Crystal, Space group, Case, Theory, Result
F6SiZn, "Fm-3m, #225", -, r2SCAN meta-GGA, "softest optical mode frequency at q = 0 (negative if unstable) -72.94 cm-1; orientationally averaged electronic relative permittivity εr,∞ 1.946; polarization-averaged long-wavelength refractive index 1.395; linear birefringence (e-ray index minus o-ray index) 0.000"
Hf2TiS5Se, Cm, "+4.5% uniaxial strain along [100], other dimensions held", r2SCAN+D3(BJ), softest optical mode frequency at q = 0 (negative if unstable) -47.58 cm-1
HfNb5, "C2/m, #12", -, PET-OMAD-S (machine-learned potential), softest optical mode frequency at q = 0 (negative if unstable) 85.54 cm-1
Ge2La2Se, "R-3m, #166", -, DFT-LDA, softest optical mode frequency at q = 0 (negative if unstable) 95.85 cm-1
O6Sn2Zr, "P-31m, #162", -, r2SCAN meta-GGA, "softest optical mode frequency at q = 0 (negative if unstable) 106.2 cm-1; orientationally averaged electronic relative permittivity εr,∞ 4.326; polarization-averaged long-wavelength refractive index 2.080; linear birefringence (e-ray index minus o-ray index) -0.057"
MoRu3Ti4, "P4/mmm, #123", -, DFT (PBEsol), softest optical mode frequency at q = 0 (negative if unstable) 79.40 cm-1
NiSiZn, "Imma, #74", -, PET-OMat-S (machine-learned potential), softest optical mode frequency at q = 0 (negative if unstable) -189.9 cm-1
Mg2STe6Zn5, "R3m, #160", -, DFT (PBEsol), softest optical mode frequency at q = 0 (negative if unstable) 19.26 cm-1
KSe4TeTl, "Cm, #8", -, PET-OMat-S (machine-learned potential), softest optical mode frequency at q = 0 (negative if unstable) 31.77 cm-1
InPd2Pt, "P4/mmm, #123", -, HSE06 hybrid DFT, softest optical mode frequency at q = 0 (negative if unstable) 108.8 cm-1
PtTe5, "P2/m, #10", shear strain of +1.12% between the [010] and [100] directions, HSE06 hybrid DFT, softest optical mode frequency at q = 0 (negative if unstable) 23.62 cm-1
GaSiTa6, "Pm-3, #200", -, PET-OMat-S (machine-learned potential), softest optical mode frequency at q = 0 (negative if unstable) 59.73 cm-1
CMgY3, "Pm-3m, #221", uniaxial [110] strain of +3%, r2SCAN meta-GGA, softest optical mode frequency at q = 0 (negative if unstable) 81.98 cm-1
GaCl, C2/m, -, optPBE-vdW, softest optical mode frequency at q = 0 (negative if unstable) 50.70 cm-1
NiCo2Ga3, P4/mmm, -, PET-OMat-S (machine-learned potential), softest optical mode frequency at q = 0 (negative if unstable) 104.3 cm-1
Hf3InMn2, "Cmmm, #65", -, optPBE-vdW, softest optical mode frequency at q = 0 (negative if unstable) 52.04 cm-1
CrHf2N3, "Immm, #71", "under biaxial strain of +1.5% in the (001) plane, other dimensions fixed", MACE-MPA-0 (machine-learned potential), softest optical mode frequency at q = 0 (negative if unstable) 94.11 cm-1
ordered Mg0.5Zn0.5PbBr4, "C2/m, #12", "uniaxial [010] strain of -4.5%, laterally clamped", r2SCAN+D3(BJ), softest optical mode frequency at q = 0 (negative if unstable) 28.90 cm-1
antifluorite Mg2Si, -, "uniaxial [001] strain of +2.4%, laterally clamped", DFT (PBEsol), softest optical mode frequency at q = 0 (negative if unstable) 239.0 cm-1
Ca3S2Se, P-3m1, -1.2% biaxial strain in the (10-10) plane, r2SCAN meta-GGA, "softest optical mode frequency at q = 0 (negative if unstable) 114.4 cm-1; lattice thermal conductivity at 300 K, averaged over x, y and z 11.66 W/(m K); 300 K lattice thermal conductivity (LTC) transverse to the c axis 12.29 W/(m K); c-axis lattice thermal conductivity at 300 K 10.43 W/(m K); average lattice thermal conductivity of the isotopically pure crystal at 300 K 12.39 W/(m K)"
Ge2Mg3PtZn3, "P-62m, #189", -, HSE06 hybrid DFT, softest optical mode frequency at q = 0 (negative if unstable) 87.60 cm-1
pilsenite (Bi4Te3), R-3m, at 1.5 GPa, DFT-LDA, softest optical mode frequency at q = 0 (negative if unstable) 35.33 cm-1
Sb2V, "I4/mcm, #140", in the unit cell of FeSb2, MACE-MPA-0 (machine-learned potential), softest optical mode frequency at q = 0 (negative if unstable) 102.5 cm-1
ordered Mo1.5W1.5Pt, "R32, #155", -, DFT (PBEsol), softest optical mode frequency at q = 0 (negative if unstable) 88.56 cm-1
ordered Mg0.5Zn0.5Lu, "Fm-3m, #225", -, HSE06 hybrid DFT, softest optical mode frequency at q = 0 (negative if unstable) 99.84 cm-1
CaNiO6Ru, "P312, #149", -, MACE-MPA-0 (machine-learned potential), softest optical mode frequency at q = 0 (negative if unstable) 112.3 cm-1
AuO2F6, P-1, at 4 GPa, CHGNet 0.3.0+D3(BJ) (machine-learned potential), softest optical mode frequency at q = 0 (negative if unstable) 90.41 cm-1
YRh2Sn, I4/mmm, +4.5% shear strain between [110] and [001], PET-OMAD-S (machine-learned potential), softest optical mode frequency at q = 0 (negative if unstable) 110.2 cm-1
Al2NiPt, "Cm, #8", -, DFT (PBEsol), softest optical mode frequency at q = 0 (negative if unstable) 141.3 cm-1; λep 0.245; conduction-electron mean free path at 300 K 18.24 nm
LiRh2Al, Fm-3m, -, r2SCAN meta-GGA, softest optical mode frequency at q = 0 (negative if unstable) 173.6 cm-1
β-BW, "Cmcm, #63", uniaxial [001] strain of +0.5%, PET-MAD-S 1.6 (machine-learned potential), softest optical mode frequency at q = 0 (negative if unstable) 144.9 cm-1
ordered KLiSe0.5Te0.5, "P4mm, #99", uniaxial [110] strain of -1.2%, PET-OMat-S (machine-learned potential), softest optical mode frequency at q = 0 (negative if unstable) 77.12 cm-1